According to r²SCAN+rVV10//rev-vdW-DF2, the loss of one H atom from adsorbed CH3CH2I to the Ir(111) surface, leaving CH2CH2I* and H* (remark: the same calculation in rev-vdW-DF2 missed its lab check; further bonds break past the saddle) has a reaction barrier measured from the adsorbed reactant of 0.23 eV and an apparent activation energy relative to the gas-phase reactant of -1.19 eV. At the HSE06 on r²SCAN geometries level, an In atom (bonded to 5 O and 1 H; to 5 O without the defect; 1.97 Å from the defect) at interstitial H (charge -1; as H on metal; nearest metals Zn at 1.8 Å, In at 2.0 Å, In at 2.1 Å, Zn at 3.2 Å and In at 3.3 Å) in amorphous In-Ga-Zn oxide (In:Ga:Zn = 10:1:1) (remark: such values missed their lab check, which had only other elements; a learned potential made the glass; usually not the lowest form at this charge) shows a C_Q (e²qQ/h) of ¹¹⁵In of 237 MHz. At the ωB97M-V//ωB97X-D3(BJ) level, the gas-phase dissociative electron attachment e⁻ + SnOI2 → SnOI + I⁻ (remark: not checked against measurements) shows a thermochemical reaction threshold ΔE(0 K) of -1.29 eV. According to transition-state theory on optB88-vdW//r²SCAN+rVV10, the reaction [C2H3O2]* + MoF6 → F* + [C2H3O2]MoF5 at a full inhibitor layer of acetic acid (bound by AcOH + OH* → C2H3O2* + H2O; 3.4 per nm²), less one molecule per cell, on amorphous SiO2 with 4.1 OH per nm² (1.45 nm² cell, gas at 10 Pa) (remark: not checked against measurements; from a constrained structure, not a true saddle; one patch of a glass that a learned potential made; the slab has a lower form; with estimated vibrations) has a log10(net TOF / s⁻¹) at 250 °C, without competing reactions of -5.0, a log10(net TOF / s⁻¹) at 400 °C, without competing reactions of -3.9 and a log10(net TOF / s⁻¹) at 550 °C, without competing reactions of -3.1.